Computed values

According to r2SCAN, TiMo2V [F-43m] has a density of electronic states g(E) within roughly 0.2 eV on either side of the Fermi level of 1.278 states/eV per atom, a mean magnitude of the group velocity on the Fermi surface of 4.433 10⁵ m/s, a direction-averaged ωp of 7.234 eV and a direction-averaged resistivity scaling figure of merit (ρ0λ) of 4.893 10⁻¹⁶ Ω m².